Task: estimate the r2SCAN+rVV10 result for the 180-degree domain wall lying in (010) in ferroelectric Pca21 HfO2 (0% a-axis and +3% b-axis strain transverse to the polar axis, tetragonal pattern maintained, polar layers half a cell out of registry) (remark: not checked against measurements).
Answer: domain wall energy per unit area 344.3 mJ/m², areal energy barrier for the whole domain wall to move by one step, oxygen not leaving its cation tetrahedron 49.8 mJ/m², intrinsic coercive field for rigid wall motion at 0 K, with O atoms staying within their cation tetrahedra 3.5 MV/cm, change in polarization across the wall, with oxygen staying in its cation tetrahedron 99.9 μC cm⁻² and dilatation normal to the domain wall 6 pm

Q: What does DFT (r2SCAN) give for the 180-degree domain wall lying in (010) in ferroelectric Pca21 ZrO2 (0% a-axis and -3% b-axis strain transverse to the polar axis, tetragonal pattern maintained, polar layers half a cell out of registry) (remark: not checked against measurements)?
A: The domain wall energy per unit area is 342.8 mJ/m², the areal energy barrier for the whole domain wall to move by one step, oxygen not leaving its cation tetrahedron is 70.7 mJ/m² and the change in polarization across the wall, with oxygen staying in its cation tetrahedron is 116.6 μC cm⁻².